Q: What does GGA-PBEsol give for V5Ge (Cmmm)?
A: The volume is 13 A^3/atom.

Q: What does PET-OMAD-S (machine-learned potential) give for Zn7S6Te (Imm2)?
A: The elastic Debye temperature θ_D is 319.4 K.

Task: estimate the GGA-PBEsol result for orthorhombic ordered Sn₀.₅Si₀.₅O₂ (C222₁).
Answer: lowest optical-branch frequency at the BZ center (negative for an imaginary mode) 59.38 cm⁻¹, mean clamped-ion dielectric constant 2.820 and orientationally averaged refractive index in the long-wavelength limit 1.679

Q: What does HSE give for LaAu2In2 (I4/mmm)?
A: The electronic DOS in a window of about ±0.2 eV centered on the Fermi energy is 0.454 states/eV per atom.

Q: What does TASK give for monoclinic MgTiSiO₅ (Cc)?
A: The calculated smallest direct gap is 4.008 eV.

Q: What does PET-OMat-S (machine-learned potential) give for tetragonal Sc₄AuAg₃ (P4/mmm)?
A: The enthalpy of formation is -0.4 eV/atom.

Task: estimate the GGA-PBEsol result for MgCdZnMoO6 (R3) (remark: without LO-TO splitting).
Answer: highest Γ-point phonon frequency 784 cm⁻¹

Q: What does HSE give for orthorhombic K₂PdS₂ (Immm)?
A: The calculated bandgap is 2.2 eV.